DFT results

Q: What does r2SCAN+rVV10 give for AlInS₃ (space group P2₁/m)?
A: The principal EFG component V_zz at the In site is 16.2 ×10²¹ V/m², the EFG asymmetry (In) is 0.74, the magnitude of the In quadrupole coupling constant is 303 MHz, the position of the highest-frequency peak in the indium NQR spectrum is 48.1 MHz, the principal EFG component V_zz at the Al site is -0.35 ×10²¹ V/m² and the EFG asymmetry (Al) is 0.07.

Task: estimate the r2SCAN result for Ga₃Ca₃Ge₂ (space group Cmcm).
Answer: principal EFG component V_zz at the Ge site -6.10 ×10²¹ V/m², EFG asymmetry (Ge) 0.48, magnitude of the Ge quadrupole coupling constant 28.9 MHz and position of the highest-frequency peak in the germanium NQR spectrum 4.73 MHz